Computed values

At the r²SCAN+U+rVV10 level, Rb₂NiCl₅ in P4/mmm, #123 shows a formation energy of -1.49 eV per atom.
At the r²SCAN+U level, BaNi(BO₃)₂ in R3̄, #148 shows a formation energy of -2.23 eV per atom.
At the r2SCAN level, Na₃Ni₂CoO₆ in C2/m, #12 shows a formation energy of -1.46 eV per atom.
According to r²SCAN+rVV10, rhombohedral CrCl₃ has a formation energy of -1.59 eV per atom. In experiments on CrCl3 (hexagonal), the formation enthalpy is -563.2 kJ/mol (298 K).